Calculated properties

According to DFT (PBEsol), TiRhPdCu (Pmmm, no. 47) (lattice fixed to that of ZrRhPdCu) has a density of states N(E) averaged over approximately E_F ± 0.2 eV of 0.326 states/eV per atom and a mean Fermi velocity ⟨v_F⟩ of 2.871 10⁵ m/s.

At the SOGGA11 level, Ti3Ir2CuGa2Al (Amm2, no. 38) shows a density of states N(E) averaged over approximately E_F ± 0.2 eV of 0.476 states/eV per atom.

According to HSE06 hybrid DFT, MnFeSi8 (Cmmm, no. 65) has a density of states N(E) averaged over approximately E_F ± 0.2 eV of 0.185 states/eV per atom and a spin polarisation near the Fermi level of 25.87 %.

According to HSE06 hybrid DFT, Al2MoVN4 (P3m1, no. 156) has a density of states N(E) averaged over approximately E_F ± 0.2 eV of 0.194 states/eV per atom.

According to DFT (PBEsol), Ba3MgO (Pm-3m, no. 221) has a density of states N(E) averaged over approximately E_F ± 0.2 eV of 1.016 states/eV per atom, a Voigt–Reuss–Hill shear modulus of 13.06 GPa, an aggregate Young's modulus Y (VRH) of 34.19 GPa, a second-order elastic constant C11 of 39.03 GPa, a second-order elastic constant C12 of 25.27 GPa and a second-order elastic constant C44 of 20.02 GPa.

According to vdW-DF3-opt1, Cu7Ge (Fm-3m, no. 225) (remark: doubtful: the k-mesh, or the interpolation on it, may be too coarse) has a density of states N(E) averaged over approximately E_F ± 0.2 eV of 0.270 states/eV per atom.

At the DFT (PBEsol) level, SrPdSb (P63/mmc, no. 194) shows a density of states N(E) averaged over approximately E_F ± 0.2 eV of 0.830 states/eV per atom, a Voigt–Reuss–Hill shear modulus of 25.30 GPa, an aggregate Young's modulus Y (VRH) of 66.67 GPa, a second-order elastic constant C11 of 127.5 GPa, a second-order elastic constant C12 of 81.86 GPa and a second-order elastic constant C13 of 31.62 GPa.

At the PBEsol+SOC level, TaMoCN (R3m, no. 160) shows a density of states N(E) averaged over approximately E_F ± 0.2 eV of 0.362 states/eV per atom and a mean Fermi velocity ⟨v_F⟩ of 5.497 10⁵ m/s.